Simulation summary

| Formula | Symmetry | System | Functional | Remark | Substitution energy [eV] |
|---|---|---|---|---|---|
| GeNiPd | P4/nmm, tetragonal | Cr_Ge, 1/8 substitution | DFT-HSE06 | doubtful: it includes the strain energy of another functional's geometry | 2.38 |